DFT results

## C on O's site with added H near the interface of amorphous HfO2 on amorphous InGaZnO4, 6.7 Å into the amorphous InGaZnO4 from interface 1
TASK results
remark: one site in one model; a metastable level in HSE06; the glass itself may hold the carrier; the passivant doesn't stay bonded at the defect; a nearby site is lower; a lower state of another sort isn't counted; includes a wider rearrangement of the stack; an unsure charge correction; the same calculation in HSE06 missed its lab check
transition level above valence band of amorphous InGaZnO4 (+7/+5): 1.51 eV

## N on O's site near the interface of amorphous SiO2 on amorphous InGaZnO4, 5.5 Å into the amorphous SiO2 from interface 1, at a site bonded to 2 Si
TASK results
remark: one site in one model; a metastable level in HSE06; the same calculation in HSE06 missed its lab check
transition level above valence band of amorphous InGaZnO4 (+1/0): 0.10 eV

## Al substituting for Ga near the a-Al$_{2}$O$_{3}$/a-InGaZnO$_{4}$ interface, 2.2 Å from interface 1 in a-InGaZnO$_{4}$, coordinated by 5 O
DFT (r2SCAN) results
remark: one site in one model; a metastable level in HSE06; includes a wider rearrangement of the stack; the same calculation in HSE06 missed its lab check
transition level above valence band of amorphous InGaZnO4 (+1/0): 0.03 eV